Simulation summary

Within PBEsol ΔSCF on r2SCAN+rVV10 geometries, a surface Co atom (bonded to H and 9 Co, and to O of the adsorbate; 0.1 Å above the adsorbate-free surface's top heavy atom) beside the adsorbed product of the step OH* → O* + H* (earlier: OH is adsorbed alone) on adsorbate-free Co (0001) facet (adsorbed at an areal density of 1.19/nm²) (remark: its calibration, in a metal, may not carry over; the product may have lower forms; about the mean of a spin-split line) is found to have a BE(Co 2p3/2) relative to the Fermi edge with single-line experimental calibration of 778.30 eV.
Within r2SCAN+rVV10, tetragonal SrTiO3(001) (TiO2 termination), clean at the outset, after O→Cl exchange of 5.0 O per nm² with 2 Cl per O removed (1.21 nm² slab cell) (remark: a rebuilt layer, which a real surface needn't reach) is found to have a mean net atomic charge (Bader) before modification, surface Ti that gains 1 added Cl neighbours of 2.30 e, a mean net atomic charge (Bader) after modification, surface Ti with 1 added Cl neighbors of 2.31 e, a mean interatomic distance, prior to modification, along the Ti–O back bonds that stay intact, for surface Ti binding 1 added Cl of 1.938 Å and a mean Ti–O back-bond length after modification, intact back bonds of surface Ti bonded to 1 added Cl of 1.929 Å.
one Xe atom on free-standing monolayer h-BN with a 13-atom hole (the three rings about one B) whose 9 rim atoms each carry one H (noncovalently adsorbed) was studied in HSE06-D3(BJ) on r2SCAN+rVV10 geometries, where its calculated occupied–unoccupied gap at the Brillouin-zone centre (92-atom periodic sheet) equals 5.66 eV.
The band of the O-H stretch of OH bonded to In and Zr (mixed with the O-H stretch of OH bonded to Ga; one mode per cell) at the reacting site after the step O-ZrCl3* + H2O → O-ZrCl2(OH)* + HCl (earlier: ZrCl4 binds at O-H and loses Cl as HCl) on amorphous InGaZnO4 with a surface OH density of 6.9 nm⁻² (1.2 nm² per periodic cell) was studied in r2SCAN+rVV10 (remark: such values missed their lab check in r2SCAN+rVV10; one small patch, and a learned potential made the glass; other bonds also changed, which the equation doesn't show; the product may have lower forms), where its harmonic normal-mode frequency equals 3812 cm⁻¹, its Morse estimate of the anharmonic vibrational wave number equals 3625 cm⁻¹ and its harmonic frequency of the deuterated isotopologue (D replacing H) equals 2776 cm⁻¹.